Computed values

[PBE0-D3(BJ)//ωB97X-D3(BJ)] the gas-phase dissociative ionization e⁻ + H2NO → HNO + H⁺ + 2 e⁻ (remark: not checked against measurements): minimum energy thermochemically required for the reaction at 0 K = 16.58 eV
[r²SCAN on r²SCAN+rVV10 geometries] organosilicate glass (SiCOH) with two methyl groups to three Si (modelled as Si27C18O45H54), reaction Si-CH3 + H2S → Si-SH + CH4 of one molecule with one Si-CH3 bond, at one 1.84 Å bond picked for a low product, with the attacked Si bonded to 3 O and 1 C, and the leaving C to 3 H and 1 Si at angles of 110°, 111° and 111° to the bond (remark: the same calculation in r2SCAN+rVV10 missed its lab check on reaction energies; the glass is a bond-switching model): reaction energy E_rxn (w.r.t. the isolated molecule and bare glass, by-product outgassed, negative if downhill) = -0.69 eV
[rev-vdW-DF2] Co(EtCp)2 adsorbed on Si-terminated CoSi2(111) (remark: this method missed its lab check on binding energies): Gibbs adsorption energy within the harmonic approximation at 200 °C and 10 Pa = -0.26 eV, Gibbs adsorption energy within the harmonic approximation at 300 °C and 10 Pa = 0.05 eV, Gibbs adsorption energy within the harmonic approximation at 400 °C and 10 Pa = 0.36 eV
[B3LYP-D4/C-PCM] the second intermediate in the aqueous cleavage of the Si-N bond of Si(NHSiH3)(OSiH3)(OH)-NHSiH3 (a cluster model of silicon oxynitride) by acid hydrolysis with H3O⁺, 3 further explicit waters, etchant at 1 mol/L, associative path; at this point: adduct: Si–N distance to the leaving group = 2.046 Å
[r²SCAN] amorphous InGaZnO4 generated with a cooling rate of 270 K/ps, Zn atom (bonded to 4 O; to 5 O without the defect; 3.40 Å from the defect) at an O vacancy (charge +2; the missing O was bonded to 1 In, 1 Ga and 2 Zn; nearest metals Zn at 1.6 Å, In at 2.3 Å, Zn at 2.3 Å, Ga at 2.7 Å and In at 3.4 Å) (remark: such values missed their lab check; a learned potential made the glass): ⁶⁷Zn C_Q = 19.3 MHz, quadrupole asymmetry parameter η = 0.88
[transition-state theory on r²SCAN+rVV10] clean Cu(111) surface, reaction RuCp2 → C10H9Ru* + H* (by C-H scission; RuCp2 = bis(cyclopentadienyl)ruthenium) at a full inhibitor layer of pyridine (bound by pyridine → C5H4N* + ½ H2; 4.7 per nm²), A = 1.48 nm², P = 10 Pa (remark: not checked against measurements; from a constrained structure, not a true saddle; the final products' energy is unknown; the inhibitors move aside, over an unknown barrier; with estimated vibrations): log10 of the net rate per site in s⁻¹ at 150 °C, ignoring competing reactions = -47.3, log10 of the net rate per site in s⁻¹ at 250 °C, ignoring competing reactions = -38.2, log10 of the net rate per site in s⁻¹ at 350 °C, ignoring competing reactions = -32.0
[PBE0-D3(BJ) on r²SCAN+rVV10 geometries] sp²-hybridized amorphous BN, one He atom (remark: not checked against measurements; the glass is a bond-switching model): median of E_TS − E_gas for permeation over 5 cells (TS: highest point of the easiest path through the glass, gas: free-gas reference state) = 1.01 eV, diffusion energy barrier ΔE_diff (top of the easiest pathway through the glass, with the lowest-energy site as zero), median value for 5 cells = 1.07 eV
[rev-vdW-DF2] atomic N on the Pt(111) surface, 2.1 N atoms/nm², most stable site (remark: this method missed its lab check on pure metals): ΔE_N = E(N*) + (3/2) E(H2, gas) − E(*) − E(NH3, gas) = 1.01 eV
[B2GP-PLYP-D3(BJ)//ωB97X-D3(BJ)] gas-phase dissociative ionization e⁻ + ZnEt2(PMe3) → ZnEt(PMe3) + C2H5⁺ + 2 e⁻ (remark: not checked against measurements): minimum energy thermochemically required for the reaction at 0 K = 10.89 eV
[LAK on r²SCAN geometries] amorphous In-Ga-Zn oxide (In:Ga:Zn = 2:2:1), In atom (bonded to 6 O; 2.82 Å from the defect) at interstitial H (charge -1; as a hydroxyl; nearest metals Zn at 2.5 Å, Ga at 2.5 Å, In at 2.8 Å, Zn at 2.8 Å and In at 3.0 Å) (remark: such values missed their lab check, which had only other elements; a learned potential made the glass; metals trap two of the electrons, and in HSE06 such forms are almost never as stable as charge +1): ¹¹⁵In nuclear quadrupole coupling constant (C_Q) = 199 MHz
[HSE06-D3(BJ)//r²SCAN+rVV10 with a CCSD(T) cluster correction] hydrogen-covered silicon (001)-2×1 surface with a single subsurface carbon atom immediately under the reacting site, reaction H* + H* → H2(g) (recombinative desorption) at the two atoms of one dimer (Si-H and Si-H), lateral cell area of 2.36 nm² (remark: not checked against measurements): reaction energy to the separated products = 2.28 eV, ΔE_rxn (adsorbed products, before desorption) = 2.20 eV, desorption energy of the volatile product = 0.08 eV
[LAK on r²SCAN geometries] amorphous mixed oxide of indium, gallium and zinc in the atomic proportions 5:1:3, Ga atom (bonded to 5 O; 2.55 Å from the defect) at an O vacancy (charge +2; the missing O was bonded to 1 Ga and 2 Zn; nearest metals Zn at 2.4 Å, Ga at 2.5 Å, Zn at 2.7 Å, Zn at 3.0 Å and Zn at 3.4 Å) (remark: such values missed their lab check; a learned potential made the glass; includes a lasting rearrangement of the glass): ⁷¹Ga QCC (C_Q) = 11.6 MHz